[MACE-MPA-0 (machine-learned potential)] LaZnSbS (space group R-3m): volume = 27 Å³/atom
[r2SCAN] TiSiO4 (space group Cmmm): density = 4.261 g/cm³, mean distance to the nearest neighbour = 1.821 Å, lattice constant a = 6.221 Å, lattice constant b = 6.290 Å, lattice constant c = 2.788 Å, mean distance from the Ti site to its 6 nearest neighbours = 1.941 Å